Simulation summary

A surface Ni atom (bonded to 6 Al and 4 Ni, and to Ti of the adsorbate; 0.1 Å below the adsorbate-free surface's top heavy atom) beside intact adsorbed TiBr4 on bare NiAl (110) substrate (areal coverage of 1.08 per square nanometer) was studied in r2SCAN+rVV10, where its shortest Ni–Al bond equals 2.44 Å, its max. Ni-Al bond distance equals 2.51 Å, its shortest Ni–Ni bond length equals 2.79 Å, its longest Ni–Ni bond equals 2.89 Å and its interatomic distance of the Ni-Ti bond (substrate to adsorbate) equals 2.26 Å.